Within MS0, Na2Be2SbAs [P-6m2] (1 + 1 superlattice) is found to have a mean electron effective mass of 0.48 electron masses.
Within HSEsol, tetragonal TaCuNa₂S₄ [I4̄2m] is found to have a mean electron effective mass of 0.73 electron masses.
Within DFT-PBEsol, rhombohedral SrTeSO₆ [R3] is found to have a mean electron effective mass of 1.13 electron masses.
rhombohedral TeSeO₆ [R32] ((2+2) SL) was studied in DFT (LDA), where its mean electron effective mass equals 0.43 electron masses.
Within DFT-PBEsol, tetragonal Mg₄CsPAs₂ [P4/mmm] is found to have a mean electron effective mass of 0.33 electron masses.
Within DFT-PBEsol, KNbTe2 [P63/mmc] is found to have a mean electron effective mass of 0.69 electron masses.
orthorhombic TiSi₃C₄ [Amm2] was studied in DFT-r2SCAN (remark: doubtful), where its mean electron effective mass equals 0.56 electron masses.
Within vdW-DF3-opt1, orthorhombic Na₃KC₄N₄ [Fmm2] is found to have a mean electron effective mass of 1.74 electron masses.
ZrSi4C5 [I-4] was studied in HSEsol, where its mean electron effective mass equals 1.07 electron masses.
Within DFT-PBEsol, monoclinic MgSrBaTeO₆ [Cm] is found to have a mean electron effective mass of 0.37 electron masses.
Within mBEEF, hexagonal CaKSb [P6₃/mmc] is found to have a mean electron effective mass of 0.47 electron masses.
orthorhombic Ga₂LuN₃ [Imm2] was studied in AM05, where its mean electron effective mass equals 0.23 electron masses.
monoclinic Al₂SSe₂ [Cm] was studied in DFT-PBEsol, where its mean electron effective mass equals 0.38 electron masses.
K2LiScBr6 [I4/m] was studied in BEEF-vdW (remark: doubtful), where its mean electron effective mass equals 3.41 electron masses.
Within DFT-PBEsol, tetragonal AuCsS₂ [P4/mbm] is found to have a mean electron effective mass of 0.56 electron masses.
Within mTASK, cubic HgPtTaLi [F4̄3m] is found to have a mean electron effective mass of 3.44 electron masses.
cubic ZnCdRbCsF₆ [F4̄3m] was studied in DFT (LDA), where its mean electron effective mass equals 0.40 electron masses.
Within OFR2, rhombohedral SnCdPb₂Te₄ [R3m] (remark: doubtful: the gap is so narrow that the bands may be inverted) is found to have a mean electron effective mass of 0.17 electron masses.
trigonal ZnHgMg₂S₄ [P3m1] was studied in LMBJ, where its mean electron effective mass equals 0.32 electron masses.
SrLaAuSTe2 [Cmcm] was studied in LMBJ, where its mean electron effective mass equals 0.49 electron masses.
Mo3S5Te [Cm] was studied in HSE06+D3(BJ), where its mean electron effective mass equals 0.63 electron masses.
tetragonal GaYO₂S [P4mm] was studied in DFT (LDA), where its mean electron effective mass equals 0.25 electron masses.
Within DFT (LDA), tetragonal Zn₄CdO₅ [I4̄m2] (remark: doubtful: the gap is so narrow that the bands may be inverted) is found to have a mean electron effective mass of 0.07 electron masses.
Within DFT-r2SCAN, Ba2HfZrN4 [I-4] (remark: doubtful) is found to have a mean electron effective mass of 0.86 electron masses.